Computed values

compound & system & theory & remark & result \\
\hline
gaseous InBrI & name: bromoiodoindium & PBE0-D3(BJ)//ωB97X-D3(BJ) & not checked against measurements & ionisation energy (vertical) 8.36 eV; adiabatic ionization energy 7.61 eV; adiabatic EA 3.20 eV \\
gaseous PHMe & name: hydrido(methyl)phosphorus & ωB97M-V//ωB97X-D3(BJ) & not checked against measurements & ionisation energy (vertical) 8.71 eV; adiabatic ionization energy 8.55 eV; EA_v 0.80 eV; adiabatic EA 0.87 eV; E(neutral) − E(anion) at the anion's equilibrium geometry 0.88 eV \\
gaseous AlCl(NiPr2) & name: chloro(diisopropylamido)aluminium & ωB97M-V//ωB97X-D3(BJ) & not checked against measurements & ionisation energy (vertical) 7.67 eV; adiabatic ionization energy 6.06 eV; EA_v 1.31 eV; adiabatic EA 1.84 eV; E(neutral) − E(anion) at the anion's equilibrium geometry 2.26 eV \\
gaseous Mo(dmae) & name: (2-dimethylaminoethoxo)molybdenum & ωB97M-V//ωB97X-D3(BJ) & not checked against measurements & ionisation energy (vertical) 5.64 eV; adiabatic ionization energy 5.29 eV; EA_v 0.24 eV \\